Calculated properties

orthorhombic LaScO3 (space group Pnma), Bi substituting for La, 1 in 8 by LDA (remark: doubtful: it includes the strain energy of another functional's geometry) -> substitution energy E$_{sub}$ 6.08 eV
AlVC$_{2}$ (space group R3m, rhombohedral), Ga$_{\mathrm{Al}}$, substituted fraction x = 1/7 by PET-MAD-S 1.6 (machine-learned potential) -> substitution energy E$_{sub}$ 0.93 eV
LiSbSn2O6 (space group R3), Nb substituting for Sn (site 1 of 2), 1 in 6 by GGA-PBE -> substitution energy E$_{sub}$ -2.75 eV
Cu$_{2}$InGaO$_{4}$ (space group P$\bar{3}$m1, trigonal), Pb$_{\mathrm{Ga}}$, substituted fraction x = 1/4 by GGA-PBE -> substitution energy E$_{sub}$ 2.39 eV